First-principles data

(110) facet of MgF2, ligand transfer F* + HCl → Cl* + HF, which hands Cl to a top Mg atom (originally bonded to 5 F), lateral cell area of 1.58 nm²
functional: r2SCAN+rVV10
remark: the ligand ends on another atom
Cl-Mg distance in the product between the atoms that were meant to bond: 3.78 Å